| formula | space group | system | functional | remark | result |
|---|---|---|---|---|---|
| Ba3CaRu4O12 | Amm2 | - | r²SCAN | - | average DOS within approximately ±0.4 eV of the Fermi level 0.295 states/eV per atom; spin polarisation near the Fermi level -67.99 %; maximum atom-resolved spin moment 1.389 μ_B |
| Ca2Mg6Y (10-10) | P6/mmm | thickness t = 7.9 Å | r²SCAN | - | E_vac − EF 3.40 eV |
| BeHgS2 (11-20) | R3m | thickness t = 5.6 Å | PBEsol | - | electron affinity 4.21 eV |
| Pd6CuAl2 | Fmmm | - | r²SCAN | - | V/N 14.1 Å3/atom |
| CrWCo10 | Cm | - | PBEsol | doubtful: it relaxed to a cell whose proportions differ from the given one's by over 8% | formation energy per atom 0.04 eV atom⁻¹ |
| IrNi2Ge | P4/mmm | Ru-on-Ir substitution, 1/8 substitution | r2SCAN+SOC | - | average DOS within approximately ±0.4 eV of the Fermi level 0.814 states/eV per atom |
| Rh5Ni | - | (110)-oriented slab, ≈8-Å-thick layer, film plane {100} in the underlying cubic frame, outermost Ni exchanged for Pt | PBEsol | - | E_vac − EF 5.34 eV |
| Ga3Al3N4P2 | P3m1 | S-on-N substitution (site 3 of 4), 1/12 substitution | optPBE-vdW | - | average DOS within approximately ±0.4 eV of the Fermi level 0.119 states/eV per atom |
| Sc4RuRh2Sn | R-3m | neutral Sc vacancy (11-fold site), 32-atom host supercell, chemical potentials taken from the elemental phases | PBEsol | - | E_f 2.28 eV |
| HfZrW2C4 | C2/m | neutral Zr-on-W antisite, 32-atom cell, from the pure elements | HSE06 | doubtful: it includes the strain energy of another functional's geometry | E_f -2.03 eV |
| V3Se2S2 | Cm | - | MACE-MPA-0 (machine-learned potential) | - | G_VRH 52.70 GPa; Young's modulus (Voigt–Reuss–Hill average) 125.2 GPa; highest Γ-point phonon frequency of the simulation cell 328.8 1/cm; mixing energy relative to V3Se4 and V3S4 in the C2/m structure 24.28 meV per atom; ν (Hill average) 0.187; polycrystalline longitudinal sound velocity 5.087 km s⁻¹ |
| CrGaSe3 | P-1 | - | r2SCAN+rVV10 | - | maximum atom-resolved spin moment 3.044 μ_B |
| Nb2Co (101) | I4/mcm | thickness t = 5.7 Å | r²SCAN | - | surface energy σ 2.72 J/m² |
| AgSbSeS2 | Cm | - | AM05 | - | average DOS within approximately ±0.4 eV of the Fermi level 0.433 states/eV per atom; mixing energy relative to AgSbSe3 and AgSbS3 in the C2/m structure 12.67 meV per atom |
| AcZnAsO (100) | P4/nmm | thickness t = 6.2 Å | HSE06 | - | electron affinity 2.56 eV |
| Ga3Al5N7As | Cm | neutral Al vacancy (site 5 of 5), 32-atom cell | r²SCAN | - | average DOS within approximately ±0.4 eV of the Fermi level 0.215 states/eV per atom |